First-principles data

B₄P₃N (P4̄3m) / PBEsol (remark: doubtful: it includes the strain energy of another functional's geometry) / energy of mixing ΔE_mix (reference states: BN and BP, both in space group F4̄3m): 341.6 meV per atom